DFT results

r2SCAN-L gives AlAu2 in Cmc21 a D(E) averaged from about 0.2 eV below to about 0.2 eV above EF of 0.271 states/eV per atom.

DFT-PBEsol gives BeCdMg4Te6 in Cm an enthalpy of formation of -0.65 eV/atom.

DFT-HSE06 predicts that NiAs-type IrSn in P63/mmc (+1% biaxial strain in the (11-20) plane) has a lowest zone-centre optic mode frequency (negative when imaginary) of 104.5 cm^-1.

Stillinger-Weber (force field) predicts that Hg3Se7Zn4 in R3 has an average volume per atom of 24.9 Å^3/atom.

DFT-PBEsol gives B2PbSe4 in I422 an enthalpy of formation of -0.23 eV/atom.

SG4 gives Ag5Pd in P-62m a D(E) averaged from about 0.2 eV below to about 0.2 eV above EF of 0.291 states/eV per atom.

DFT-HSE06 gives Zr3Sc3Ru2Rh4 in I4/mmm an enthalpy of formation of -1.07 eV/atom.

DFT-r2SCAN gives brookite titanium dioxide in Pbca (+1.6% uniaxial strain along [001]) a strain energy Es of 1.809 meV per atom and a longitudinal stress in uniaxial tension (+) or compression (−) of 3.436 GPa.

DFT-r2SCAN predicts that HgTe6Zn5 in C222 has a lattice parameter a of 6.188 angstrom, a cell parameter along the b axis of 18.56 angstrom, a unit-cell edge length c of 6.188 angstrom, a ρ_calc of 6.043 g/cm3 and an average nearest-neighbor distance ⟨dNN⟩ of 2.664 angstrom.

PET-OMAD-S (machine-learned potential) gives ZrGaSi in P-6m2 an enthalpy of formation of -0.47 eV/atom.

EAM (force field) predicts that Cr3Si-type PtTi3 (+1.5% shear strain between [001] and [110]) (remark: without LO-TO splitting) has a highest optical phonon frequency at Γ of 419 cm^-1.

N12 gives AuPtTi in P4/nmm a D(E) averaged from about 0.2 eV below to about 0.2 eV above EF of 0.461 states/eV per atom.